First-principles data

r2SCAN+rVV10 predicts that As₂TeSe₂ [R3̄m] has an electrons per atom (filled shells, As 4s) of 1.9, a band centre from the valence band top (filled shells, As 4s) of -10.62 eV, an electrons per atom (filled shells, As 4p) of 2.8, an electrons per atom (filled shells, Te 5s) of 1.8, a band centre from the valence band top (filled shells, Te 5s) of -11.10 eV and an electrons per atom (filled shells, Te 5p) of 4.2.

DFT-r2SCAN gives KCuRu2O8 [R-3] a nearest neighbours (Ru–O) of 1.73 Å, a nearest neighbours (Cu–O) of 2.02 Å and a nearest neighbours (K–O) of 2.96 Å.